Calculated properties

The (010) surface of FeCo3Pd3 (Imm2) (thickness t = 7.1 Å) was studied in r²SCAN, where its surface energy equals 2.02 J/m^2.